Calculated properties

According to GGA-PBE, a sheet of Al3InGa2TeSe5 (remark: doubtful: it includes the strain energy of another functional's geometry) has an E_mix (reference: In4Ga2TeSe5 and Al4Ga2TeSe5 sheets of the same type) of -3.301 meV per atom.